Calculated properties

We ran DFT-r2SCAN on moncheite (platinum ditelluride) and found that its width of the hyperbolic range of photon energy is 0.00 eV, its chroma C* is 3, its lightness L* is 86, its redness a* is -3, its yellowness b* is 2 and its least plasma energy over polarisations is 4.09 eV.